Computed values

Q: What does DFT-HSE06 give for C on O's site next to Ta on Hf's site in monoclinic HfO2 (space group P21/c) (remark: C_O–Ta_Hf(+7) may not be converged)?
A: The magnetic moment (q = +7) is 0 μB.

Task: estimate the DFT-r2SCAN result for the (101) face of tetragonal BaCo₂Ge₂ (space group I4/mmm) (terminated by a half-occupied layer of Ba, with Co beneath).
Answer: work function 2.59 eV

Task: estimate the DFT-r2SCAN result for the (10-10) surface of Mg3RuPd2Sn3 (space group P-62m) (ending in Mg over Pd).
Answer: vertical relaxation of surface magnesium (negative towards the centre of the slab) 0.03 Å

Q: What does DFT-r2SCAN give for the (112̄0) face of hexagonal Y₃Mg₃PtZn₂ (space group P6̄2m) (terminated by a half-occupied layer of Mg, with 2 Mg beneath)?
A: The work function is 3.42 eV.

Q: What does CCSD(T) embedded in RPA+ give for vacancy-mediated boron diffusion on the carbon sublattice in silicon carbide (3C, q = +1) (remark: The region's orbitals weren't clearly set apart from the rest in both structures, so the two regions may not be alike; this method missed its lab check)?
A: The migration energy barrier for 3D percolation is 5.49 eV.

Task: estimate the r²SCAN+U result for a neutral O vacancy in Mn4Ta2O9 (space group P-3c1) (site 6f at 0.28 0 0.25, O-rich).
Answer: formation energy 5.81 eV

Task: estimate the DFT-HSE06 result for the (201̄) face of monoclinic GeSi₂As₃ (space group C2/m) (As-terminated, with 2 As beneath, from the bulk band edges).
Answer: E_vac − E_VBM 5.14 eV

Task: estimate the DFT-r2SCAN result for the carbon-phosphorus pair (C_Si–P_Si) in zinc-blende Si₀.₅Ge₀.₅ (space group F4̄3m) (ordered alloy) (remark: C_Si–P_Si(+1) can rearrange into a lower defect; C_Si(0) can rearrange into a lower defect; P_Si(+1) can rearrange into a lower defect).
Answer: pair binding energy for C_Si⁰ + P_Si⁺¹ ⇌ (C_Si–P_Si)⁺¹ (energy released on pairing) 0.01 eV

Task: estimate the r²SCAN with HSE06 band edges result for K on Ba's site in Ba(ClO3)2·H2O (space group C2/c) (in equilibrium with the phases into which the crystal would decompose) (remark: further charges may be stable).
Answer: defect formation energy at mid-gap -0.18 eV

Q: What does r²SCAN+rVV10 with HSE06 band edges give for lithium on the mercury site in tetragonal ordered Hg₀.₅Zn₀.₅Se (space group I4̄2d)?
A: The ε(0/−1) − Ev is 0.02 eV and the Ec − ε(0/−1) is 0.98 eV.

Q: What does DFT-r2SCAN give for the (101) face of monoclinic Ni₅Sb₂ (space group C2/m) (Ni₅Sb₂-terminated, with Ni₅Sb₂ beneath)?
A: The surface energy per unit area is 1.30 J/m2.

Task: estimate the r²SCAN+U result for 3R-silver nickelate.
Answer: enthalpy of formation -0.76 eV/atom

Q: What does r²SCAN with HSE06 band edges give for silicon on the aluminum site in brownmillerite-type dicalcium aluminate (4b position, fractional coordinates 0.25, 0.57, 0.04, optimal growth conditions for forming the defect)?
A: The ΔEf(q = +1) with the Fermi energy at the VBM is -2.73 eV.

Task: estimate the DFT-r2SCAN result for the (131) face of C54 titanium digermanide (TiGe₂-terminated, with TiGe₂ beneath).
Answer: vertical relaxation of surface germanium (negative towards the centre of the slab) 0.03 Å and vertical relaxation of surface titanium (negative towards the centre of the slab) -0.22 Å

Task: estimate the PBE0 result for the nitrogen-vacancy pair (N_B–Vac_B) in h-boron nitride (remark: the host may rearrange around N_B–v_B(-3); N_B–v_B(-3) may not be converged).
Answer: ε(−2/−3) − Ev 5.22 eV

Q: What does DFT-r2SCAN give for the (111) face of cubic V₂MoFe (space group Fm3̄m) (V-terminated, with Mo beneath)?
A: The work function is 3.79 eV.

Task: estimate the DFT-r2SCAN result for the (011) face of orthorhombic LaNb₂N₃ (space group Immm) (terminated by a half-occupied layer of La, with N beneath).
Answer: vertical relaxation of surface lanthanum (negative towards the centre of the slab) -0.27 Å

Q: What does r²SCAN with HSE06 band edges give for O vacancy in brookite TiO2 (space group Pbca) (site 8c at 0.18 0.51 0.35) (remark: further charges may be stable)?
A: The ε(+2/+1) − Ev is 3.85 eV, the Ec − ε(+2/+1) is 0.02 eV, the ε(+1/0) − Ev is 3.86 eV and the Ec − ε(+1/0) is 0.01 eV.

Q: What does r²SCAN with HSE06 band edges give for Al on Mg's site in Ba2MgC6O6N6 (space group R-3) (remark: further charges may be stable)?
A: The number of singly occupied orbitals in the +1 charge state is 0.00 and the number of singly occupied orbitals in the 0 charge state is 1.

Task: estimate the DFT-r2SCAN result for a neutral titanium vacancy defect in monoclinic PbTi₃O₇ (space group P2₁/m) (2e site (0.69, 0.25, 0.57), under Ti-rich conditions).
Answer: ΔEf without atomic relaxation 16.90 eV and change in net magnetic moment 2 μB

Task: estimate the r²SCAN with HSE06 band edges result for magnesium on the gallium site in monoclinic Na₂Ga₂GeO₆ (space group C2/m) (remark: further charges may be stable).
Answer: ε(0/−1) − Ev 1.56 eV and Ec − ε(0/−1) 3.59 eV

Q: What does r²SCAN+rVV10 with HSE06 band edges give for Te on Se's site in Al2TeSe2 (space group I41md) (in the growth that favours it most) (remark: further charges may be stable)?
A: The defect formation energy at mid-gap is 0.14 eV.

Q: What does r²SCAN+rVV10 with HSE06 band edges give for arsenic on the phosphorus site in triclinic CuP₁₀ (space group P1̄) (Wyckoff position 2i (0.17, 0.13, 0.01), at the chemical potential limit that most favours the defect)?
A: The ΔEf(q = 0) with the Fermi energy at the VBM is 0.00 eV.

Q: What does DFT-r2SCAN give for the (310) surface of Mg2FeIr5B2 (space group P4/mbm) (ending in Mg over Mg and B and, on the other side, ending in Fe2Ir2B2 over Mg)?
A: The surface energy averaged over both terminations is 2.37 J/m2 and the average isotropic surface stress (positive = tensile) is 1.6 N/m.